r2SCAN+rVV10 run on wurtzite AlN with Ga on 12.5% of the cation sites and Gd on 12.5% of the cation sites, stress-free, one quasi-random Al36Ga6Gd6N48 cell (remark: the same calculation in HSE06 missed its lab check; 4f levels left out) finished: calculated E_gap (counting any defect levels) = 3.52 eV
DD-r2SCAN run on InGaZnO4 [P2/m], N on O's site next to Zn on Ga's site, with its cations ordered, on the O site with 2 Ga + 2 Zn neighbours at a mean 1.99 Å, net spin 2 μB at charge +2 and 1 μB at charge +1, in a metastable form at charge +1 (remark: one charge is never the lowest (negative U); such barriers missed their lab check, and real ones can be far lower) finished: classical electron capture barrier at charge +2 from the configuration coordinate diagram = 0.00 eV, ΔE_b for e⁻ capture (Marcus), initial charge state +2 = 0.00 eV, classical hole capture barrier at charge +1 from the configuration coordinate diagram = 0.29 eV, ΔE_b for h⁺ capture (Marcus), initial charge state +1 = 0.17 eV
r2SCAN ΔSCF run on amorphous In-Ga-Zn oxide (In:Ga:Zn = 10:1:1), In atom (with a share of the trapped electrons; neighbours O at 2.08, 2.09 and 2.24 Å; nearest metal In at 2.92 Å; 1.36 Å from the defect) at an O vacancy (charge 0; the missing O was bonded to 4 In; nearest metals In at 1.4 Å, In at 2.1 Å, In at 2.2 Å, In at 2.5 Å and In at 3.8 Å) (remark: not checked against measurements; a learned potential made the glass; it may ionize in a larger cell) finished: indium 3d core-level binding energy minus its mean value in the film without defects = -0.30 eV
harmonic transition-state theory on r2SCAN+rVV10//rev-vdW-DF2 run on surface step Co(CH₂CHCH₂)(CO)₃* + H* → Co(CO)₃* + CH₃CHCH₂* on the Co/Si-terminated (110) face of CoSi₂ (remark: the same calculation in rev-vdW-DF2 missed its lab check on barriers; an adsorbed state has a lower form, perhaps behind a barrier; the path may rise further; only an estimate, as no saddle converged) finished: log10 of the forward rate coefficient in s⁻¹ per surface site at 200 °C, for unit coverages of the reactants = 8.3, log10 of the forward rate coefficient in s⁻¹ per surface site at 300 °C, for unit coverages of the reactants = 8.9, log10 of the forward rate coefficient in s⁻¹ per surface site at 400 °C, for unit coverages of the reactants = 9.3
LAK on r2SCAN geometries run on a-InGaZnO (In:Ga:Zn = 1:2:1), O atom (bonded to 1 In and 2 Ga; 3.04 Å from the defect) at an O vacancy holding two H (charge +2; as one H on metal and a hydroxyl; the missing O was bonded to 2 Ga and 1 Zn; nearest metals Ga at 1.6 Å, Zn at 2.7 Å, Ga at 2.8 Å, Ga at 2.8 Å and Ga at 3.1 Å) (remark: such values missed their lab check; a learned potential made the glass) finished: ¹⁷O NMR quadrupolar coupling parameter C_Q = -3.05 MHz
binary-encounter-Bethe (BEB) theory on G0W0 levels//ωB97X-D3(BJ) run on gaseous Et2S2, name: diethyl disulfide (remark: not checked against measurements) finished: total electron-impact ionization cross section at 10 eV = 0.421 Å², total electron-impact ionization cross section at 12 eV = 1.34 Å², total electron-impact ionization cross section at 15 eV = 3.64 Å², total electron-impact ionization cross section at 20 eV = 8.32 Å², total electron-impact ionization cross section at 30 eV = 14.8 Å², total electron-impact ionization cross section at 50 eV = 19.5 Å²
rev-vdW-DF2 run on reaction 7 AlH3(N(CH3)3)(g) + ZrCl4(g) → ZrAl3(s) + 4 AlH2Cl(g) + 7 N(CH3)3(g) + 13/2 H2(g) (remark: this method missed its lab check, putting depositions too far uphill) finished: ΔE_elec of reaction = 2.93 eV, thermodynamic driving force as ΔG of reaction at 200 °C, each gas at 1 bar = -3.55 eV, thermodynamic driving force as ΔG of reaction at 300 °C, each gas at 1 bar = -4.78 eV, thermodynamic driving force as ΔG of reaction at 400 °C, each gas at 1 bar = -6.01 eV
r2SCAN+rVV10 run on bare Ir(111), loss peak (mostly the umbrella of CH3 bonded to Al) in the infrared difference spectrum (after less before, reacting groups only, field normal to the surface, 20 cm-1 line width) of the step Cl* + AlMe2* → AlMe2Cl (earlier: AlMe2Cl monomer dissociates at its bond to Cl), 1.0 nm² cell (remark: not checked against measurements; the product may have lower forms) finished: magnitude of the negative IR difference peak per cell, as the intensity of one line of equal height = 5.3 km/mol
DD-r2SCAN run on m-O₂Zr, fluorine atom occupying an oxygen lattice site complexed with an yttrium atom occupying a zirconium lattice site, global-minimum configuration found for each charge state (remark: not checked against measurements) finished: relaxation volume for q = +1, E_F at the VBM = 5.7 Å^3, defect relaxation volume in charge state +1 at E_F = E_CBM = 6.0 Å^3
RPBE//r2SCAN+rVV10 run on initially clean α-MoO₃(010) surface after adsorption of 0.8 HCl molecules per nm², reaction HCl(g) → HCl(surface, split or whole), 1.29 nm^2 surface supercell (remark: not checked against measurements; the slab may be too thin) finished: average ΔE of reaction over the coverage range from zero to the present coverage = 0.14 eV
a collision-limit estimate on CCSD(T)//PBE0-D3(BJ) run on gas-phase reaction Ir(allyl)(C2H4)2 → Ir(C2H4)2 + allyl (remark: not checked against measurements; the program warned about an electronic state) finished: log10(k∞,max/s⁻¹) at 400 °C = -1.9
rev-vdW-DF2 run on pristine RuO₂(110), ordered monolayer of the amine C18H39N (R-NH2 → RNH2*, R = octadecyl), 2.55 molecules per square nanometre, with 1 in the computational cell (remark: this kind of calculation missed its lab check; r2SCAN+rVV10's magnetism here may be an artefact; without spin, though the layer may be magnetic) finished: monolayer thickness (top atom of the uncoated surface to top atom of the molecules, excluding H) = 10.9 angstrom
PBEsol run on p(2×2)-O on Ru(0001) at a quarter monolayer in hcp hollows, band of the antisymmetric Ti-O stretch of O bonded to three Ru and Ti (mixed with the Ru-O stretch of O bonded to three Ru and Ti; one mode per cell) at the reacting site after the step TiCl4 → TiCl3* + Cl*, supercell cross-section 1.0 nm² (remark: the product may have lower forms) finished: mean bond distance of the stretching bonds = 1.883 angstrom
r2SCAN run on OZn, oxygen self-interstitial, net spin moment: 1 μB for charge +1, 0 μB for charge 0 (remark: one charge would lose its carrier to a band) finished: configuration-coordinate difference ΔQ between the q = +1 and q = 0 equilibrium geometries = 2.29 amu^½ Å, largest atomic displacement between the +1 and 0 charge states = 0.21 angstrom
r2SCAN run on cubic C [#227], substitutional nitrogen, charge -1, C3v symmetry, atom: the defect's N, with 3 C as neighbours finished: largest principal self-force constant with all other atoms frozen = 53.6 eV/Å², self-force constant along the middle principal axis with the rest of the lattice frozen = 51.8 eV/Å², minimum principal value of the onsite force-constant tensor Φ_ii (all other atoms clamped) = 24.5 eV/Å²
scalar-relativistic MP2 run on isolated Re⁰–Ir⁰ atom pair, lowest state found, E(AB) − E(A) − E(B) (remark: not checked against measurements; lacks spin-orbit coupling, which matters here; far from CCSD(T), as second order isn't enough) finished: interaction energy at a separation of 1.6 Å = 8.541 eV, interaction energy at a separation of 1.8 Å = -1.483 eV
RPBE//rev-vdW-DF2 run on the reaction cyclo[CH(SiCl2)CHCHCHCH]* → cyclo[CH(SiCl)CHCHCHCH]* + Cl* on Mo/Si-terminated tetragonal MoSi2(110) (remark: not checked against measurements) finished: ΔE_r (each adsorbed species calculated separately) = -0.09 eV
binary-encounter-Bethe (BEB) theory on G0W0 levels//ωB97X-D3(BJ) run on gaseous SeCl(OtBu), name: (tert-butoxo)chloroselenium (remark: not checked against measurements) finished: total electron-impact ionization cross section at 70 eV = 20.8 Å², total electron-impact ionization cross section at 100 eV = 20.1 Å², total electron-impact ionization cross section at 200 eV = 15.7 Å², total electron-impact ionization cross section at 500 eV = 9.15 Å², total electron-impact ionization cross section at 1000 eV = 5.52 Å²
HSE06-D3(BJ)//r2SCAN+rVV10 run on a-SiO₂ carrying 1.4 free OH nm⁻², reaction Si(OCH3)2* + CH3OH(g) → Si(OCH3)3* + H* (on O) at a top Si atom (originally bonded to 4 O), 1.45 nm^2 surface supercell (remark: not checked against measurements; a state may be metastable; another Si also takes a fifth neighbour, which the equation doesn't show; one patch of a glass that a learned potential made; the site is in a strained three-membered ring; the surface is metastable, as it has a lower form) finished: energy of reaction for ligand uptake = -0.88 eV
r2SCAN+rVV10 run on bare (100)-oriented copper surface, surface Cu atom (bonded to 8 Cu, and to C of the adsorbate; 0.1 Å above the adsorbate-free surface's top heavy atom; one of 2 alike) beside the adsorbed product of the step AlMe3 → AlMe2* + Me*, surface coverage 0.99 nm⁻² (remark: the product may have lower forms) finished: shortest Cu–Cu bond = 2.45 angstrom, Cu-Cu bond length (max) = 2.56 angstrom, substrate–adsorbate bond distance d(Cu–C) = 2.16 angstrom
ωB97M-V/C-PCM//B3LYP-D4 run on Si–Si bond rupture on H₂O attack in aqueous medium (silicon represented by the cluster Si(OH)₃–SiH(SiH₃)₂), neat H₂O, associative path, 3 added explicit H₂O (remark: this method missed its lab check) finished: ΔG of the reactant complex vs. separated reactants (25 °C) = 15.2 kJ/mol, Gibbs free energy at 25 °C of adduct intermediate Int1 referenced to the infinitely separated reactants = 59.7 kJ/mol, free energy of the second transition state (Si–Si bond breaking with hydrogen transfer) with respect to the isolated reactants at 25 °C = 92.4 kJ/mol, ΔG(IM2) relative to isolated reactants (bond cleaved, new group on central atom, T = 25 °C) = 61.4 kJ/mol, ΔG(separated reactants → product complex) at 25 °C = -87.0 kJ/mol
PBEsol ΔSCF on HSE06+D3(BJ) geometries run on HfO₂ (amorphous) on WSe₂ (monolayer), O atom (bonded to 2 Hf at 1.97 to 1.98 Å with an angle of 106°; 3.4 Å from the defect's centre; 1.9 Å into the amorphous HfO2 from the interface) at an O vacancy with added F (charge +1; 0.5 Å into the amorphous HfO2 from the interface) in a stack (remark: atoms' shifts narrowly missed their lab check; one small model of the interface; includes a wider rearrangement of the stack; atoms move off their sites) finished: change in the same atom's O 1s binding energy on introducing the defect = -0.79 eV, initial-state O 1s binding energy shift relative to the same atom in the defect-free structure = -0.68 eV, screening part of the defect-induced O 1s core-level shift (same atom, with vs. without the defect) = -0.11 eV
r2SCAN+rVV10 run on hydroxylated (1̄11) surface of monoclinic HfO₂ with 2.3 terminal OH/nm² and 2.3 bridging OH/nm², band of the Hf-O stretch of OH bonded to two Hf (mixed with the bend of OH bonded to two Hf; the higher in wavenumber of 2 such; one mode per cell) at the reacting site before the step O-H* + O-Hf(OH)3* → (O)2Hf(OH)2* + H2O (earlier: HfCl4 binds at O-H and loses Cl as HCl, then H2O replaces the grafted group's Cl with OH, releasing HCl (three times)), supercell cross-section 1.3 nm² (remark: less sure, as it couples to atoms that were held) finished: fraction of the band's vibrational character from the assigned motion = 56 %
PBEsol on HSE06 geometries run on GaN, manganese atom occupying a gallium lattice site complexed with fluorine at an interstitial site, charge +2, spin 1/2, about Cs symmetry, nucleus: Ga with 4 N at 1.93 to 1.99 Å, 3.19 Å from the atom with the most spin, mean of 2 alike (remark: may be spin-contaminated) finished: net unpaired spin inside the atomic Voronoi polyhedron = 0.009 electrons